Calculated properties

crystal; symmetry; case; method; Debye temperature ΘD from the average sound velocity [K]; observed
SrCa2N2; P-3m1; -; PBEsol; 369.7; -
Ga₂NP; Pmn2₁; -; r2SCAN; 506.8; -
ordered Mg₀.₅Zn₀.₅Se; P3m1; -; PBEsol; 245.8; -
BeCd₆Te₇; R3; -; PBEsol; 177.9; -
MnInSi; Pnma; -; PBEsol; 376.4; -
C4H14I2CoN2O6; P21/c; -; PBEsol; 233.8; -
Li2CdSiSe2Te2; Fmm2; -; SG4; 180.4; -
RbIrS₂; P3̄m1; -; HISS; 315.6; -
ordered Mg₀.₅Hg₀.₅S₀.₂₅Se₀.₇₅; P3m1; -; r2SCAN; 187.5; -
ordered Cs₀.₅Rb₁.₅PBr₅; Pmm2; in the CsRb₃P₂Cl₁₀ lattice; PBEsol; 170.5; -
ST12 C; -; -; PBEsol; 2165; C (diamond, Fd-3m): Debye temperature = 1860 K (approximate)
MgTiGa₂; P4/mmm; -; r2SCAN; 459.5; -
In₅GaP₃Sb₃; Pmm2; -; SevenNet-l3i5 (machine-learned potential); 218.6; -
LiCd2GaTe4; I-4; -; PBEsol; 168.3; -
HfCd; P4/nmm; -; vdW-DF2; 171.8; -
Ag₂Cu₇; Immm; -; r2SCAN; 276.6; -
VAu₆Li; P4/mmm; -; MACE-MPA-0 (machine-learned potential); 178.1; -
Au₂ZnSiSe₂Te₂; C2; -; PBEsol; 158.9; -
SiGe7; P-4m2; -; r2SCAN; 397.2; -
HfNbAg; I4mm; -; PBEsol; 203.6; -
CaPb₂S₃; I4/mmm; -; PBEsol; 263.4; -
W₂CrMn; Fm3̄m; in the Nb₂CrMn lattice; PBEsol; 373.7; -
Ga₈B₄AsPSb₁₀; Cm; -; PET-OMAD-S (machine-learned potential); 282.4; -
CrIr₂Zn; P4/mmm; -; r2SCAN; 402.6; -
SrLi2Pd; Cmcm; -; HSE06; 223.3; -
SrGeS₂; P4/mmm; -; GAM; 327.2; -
Ga₅N₂P₂As; Imm2; -; MACE-MPA-0 (machine-learned potential); 369.4; -
Y2PtZn; P4/mmm; -; HISS; 271.3; -
RbAlP; C2/m; in the RbInP lattice; r2SCAN; 218.6; -
ordered LiMg₀.₅Cd₀.₅Sb; P4̄m2; in the Li₂MgCdBi₂ lattice; r2SCAN; 269.5; -
ordered In₀.₂₅Ga₀.₇₅Sb₀.₂₅As₀.₇₅; P1; -; PET-OMat-S (machine-learned potential); 268.8; -
ScTiNi; Pnma; -; HSE06; 410.4; -